First-principles data

Compound; Symmetry; Method; Result
cobalt gallium boride (Co21Ga2B6); Fm-3m, no. 225; r2SCAN; "average partial charge on cobalt by Bader partitioning 0.09 e; average partial charge on gallium by Bader partitioning 0.50 e; average partial charge on boron by Bader partitioning -0.47 e"
calcium lead manganese bromide (CaPbMnBr6); P-31c, no. 163; r²SCAN+U+rVV10; "average partial charge on calcium by Bader partitioning 1.56 e; average partial charge on lead by Bader partitioning 1.25 e; average partial charge on manganese by Bader partitioning 1.37 e; average partial charge on bromine by Bader partitioning -0.70 e"
Y3Zn4Si2; C2/m; r2SCAN; "average partial charge on yttrium by Bader partitioning 1.65 e; average partial charge on zinc by Bader partitioning -0.58 e; average partial charge on silicon by Bader partitioning -1.31 e"
Y-Ru-Ga compound YRuGa2; P21/m, no. 11; r2SCAN; "average partial charge on yttrium by Bader partitioning 1.64 e; average partial charge on ruthenium by Bader partitioning -1.13 e; average partial charge on gallium by Bader partitioning -0.25 e"
Ta-V-Cr compound Ta2V3Cr; R-3m, no. 166; r2SCAN; "average partial charge on tantalum by Bader partitioning 0.34 e; average partial charge on vanadium by Bader partitioning 0.05 e; average partial charge on chromium by Bader partitioning -0.85 e"
Ta-Mo compound TaMo5; Cmmm, no. 65; r2SCAN; "average partial charge on tantalum by Bader partitioning 0.60 e; average partial charge on molybdenum by Bader partitioning -0.12 e"
Sr-Ru-Ga compound Sr2RuGa6; P-3m1, no. 164; r2SCAN; "average partial charge on strontium by Bader partitioning 1.31 e; average partial charge on ruthenium by Bader partitioning -0.91 e; average partial charge on gallium by Bader partitioning -0.29 e"
C18H15BrNO3P; P-1; r²SCAN+rVV10; "average partial charge on carbon by Bader partitioning 0.04 e; average partial charge on hydrogen by Bader partitioning 0.10 e; average partial charge on phosphorus by Bader partitioning 3.80 e; average partial charge on oxygen by Bader partitioning -1.45 e; average partial charge on nitrogen by Bader partitioning -1.68 e; average partial charge on bromine by Bader partitioning -0.09 e"
Sr2SnSe3; C2/c; r²SCAN+rVV10; "average partial charge on strontium by Bader partitioning 1.50 e; average partial charge on tin by Bader partitioning 0.92 e; average partial charge on selenium by Bader partitioning -1.31 e"
F2 O1 Te1; Pnna, no. 52; r²SCAN+rVV10; "average partial charge on tellurium by Bader partitioning 2.65 e; average partial charge on oxygen by Bader partitioning -1.19 e; average partial charge on fluorine by Bader partitioning -0.73 e"
gadolinium yttrium oxide (Gd5Y3O12); I212121, no. 24; r2SCAN; "average partial charge on gadolinium by Bader partitioning 2.12 e; average partial charge on yttrium by Bader partitioning 2.22 e; average partial charge on oxygen by Bader partitioning -1.44 e"
V4W2Al3C3; C2/c; r2SCAN; "average partial charge on vanadium by Bader partitioning 1.06 e; average partial charge on tungsten by Bader partitioning 0.12 e; average partial charge on aluminum by Bader partitioning 0.21 e; average partial charge on carbon by Bader partitioning -1.71 e"
FeRu4Zn2Ge; P4/mmm; r2SCAN; "average partial charge on iron by Bader partitioning 0.56 e; average partial charge on ruthenium by Bader partitioning -0.40 e; average partial charge on zinc by Bader partitioning 0.37 e; average partial charge on germanium by Bader partitioning 0.31 e"
magnesium molybdenum oxide (Mg2Mo3O8); P63mc, no. 186; r²SCAN+U; "average partial charge on molybdenum by Bader partitioning 2.16 e; average partial charge on oxygen by Bader partitioning -1.25 e"
ordered SrTe0.25Se0.75; P2/c, no. 13; r²SCAN+rVV10; "average partial charge on strontium by Bader partitioning 1.50 e; average partial charge on tellurium by Bader partitioning -1.46 e; average partial charge on selenium by Bader partitioning -1.51 e"
scandium tin silicide (Sc5Sn3Si); P63/mcm, no. 193; r2SCAN; "average partial charge on scandium by Bader partitioning 1.42 e; average partial charge on tin by Bader partitioning -1.83 e; average partial charge on silicon by Bader partitioning -1.58 e"